Q: What does harmonic transition-state theory on RPBE//rev-vdW-DF2 give for the reaction HI* → H* + I* on Ru(0001) precovered with 1.3 dmpd per nm² (1.59 nm² cell, dmpd: 2,4-dimethylpentadienyl) (remark: the saddle is mainly another motion than the bond's breaking)?
A: The log10 of the backward rate constant in site⁻¹ s⁻¹ at 300 °C and unit coverages is -7.5.